Calculations on cubic ordered Cd0.25Zn0.75Se (No. 215) with r²SCAN yield a ρ_calc of 5.36 g/cc, an energy relative to the most stable decomposition products of 14 meV per atom and an atomization energy per atom of 2.76 eV per atom. With r²SCAN, we obtain for monoclinic Cu6Zn3Si (No. 11) a ρ_calc of 8.25 g/cc, an energy relative to the most stable decomposition products of 49 meV per atom, an atomization energy per atom of 3.30 eV per atom and an electronic DOS g(EF) of 0.26 per eV per atom. Calculations on hexagonal ErPdIn (No. 189) with r²SCAN yield a ρ_calc of 10.16 g/cc, an energy relative to the most stable decomposition products of -33 meV per atom and an electronic DOS g(EF) of 0.71 per eV per atom. Calculations on tetragonal HfTaC2 (No. 141) with r²SCAN yield a ρ_calc of 13.59 g/cc, an energy relative to the most stable decomposition products of 15 meV per atom, an atomization energy per atom of 8.30 eV per atom and an electronic DOS g(EF) of 0.26 per eV per atom. Experiment gives Ta0.5Hf0.5C (alloy, rock salt, Fm-3m) a density of 13.6 g/cm³ (X-ray diffraction). With r2SCAN+rVV10, we obtain for triclinic CuIn24As7Se48 (No. 1) a ρ_calc of 5.45 g/cc, an energy relative to the most stable decomposition products of 50 meV per atom, an atomization energy per atom of 3.23 eV per atom and an electronic DOS g(EF) of 0.00 per eV per atom. With r2SCAN+U, we obtain for monoclinic Ni7Al16SnO32 (No. 8) a ρ_calc of 4.53 g/cc and an energy relative to the most stable decomposition products of 111 meV per atom. Calculations on tetragonal Ba24Mn7GeO40 (No. 119) with r2SCAN+U yield a ρ_calc of 5.85 g/cc and an energy relative to the most stable decomposition products of 45 meV per atom. With r²SCAN, we obtain for La3BiO7 (Cmcm) a ρ_calc of 6.96 g/cc, an energy relative to the most stable decomposition products of -62 meV per atom and an atomization energy per atom of 6.02 eV per atom.